DFT results

Ag₂CuS₄Ti in #121, Cr substituting for Ti, 1 in 4 by HSE => density of states within about 0.4 eV of the Fermi level 0.349 states/eV per atom
Nb4VGe3 in I4/mcm by GGA-PBEsol => formation energy -0.6 eV/atom